Simulation summary

Crystal & Symmetry & Functional & Remark & Calculated VBM–CBM gap [eV] \\
\hline
Pb$_2$Bi$_2$Po$_2$S$_3$ & P$\bar{3}$m1, No. 164 & r2SCAN+rVV10 & without spin-orbit coupling & 0.47 \\